organosilicate glass (SiCOH) with one methyl group to three Si (modelled as Si30C10O55H30), reaction Si-CH3 + CH3OH → Si-OCH3 + CH4 of one molecule with one Si-CH3 bond, mean over 3 typical bonds / r2SCAN+rVV10 (remark: this method missed its lab check on reaction energies; the glass is a bond-switching model) / ΔE_rxn (vs. free molecule + empty glass, by-product removed to the gas phase, negative = favourable): -1.27 eV